{"compound": "Sc2InAl2N5", "space_group": "R-3m", "method": "GGA-PBEsol", "E_form [eV atom⁻¹]": -1.25}
{"compound": "epsilon-iron monosilicide", "experimental value": "formation enthalpy -19 kcal/mol (298 K)", "method": "MACE-MPA-0 (machine-learned potential)", "E_form [eV atom⁻¹]": -0.51}
{"compound": "Na2LiAlF6", "space_group": "Fm-3m", "method": "GGA-PBE", "E_form [eV atom⁻¹]": -3.14}
{"compound": "ZrSeS2", "space_group": "Pm", "method": "LDA", "remark": "doubtful: it includes the strain energy of another functional's geometry", "E_form [eV atom⁻¹]": -1.29}